We ran DFT (r2SCAN) on Pd3TlO4 in Fm-3m and found that its high-frequency relative permittivity is 10.7, its ionic part of the relative permittivity is 17.7, its optical refractive index is 3.27, its birefringence magnitude is 0.000, its R (below Eg) is 0.283 and its electronic dipole polarizability is 20.3 Å³ per formula unit.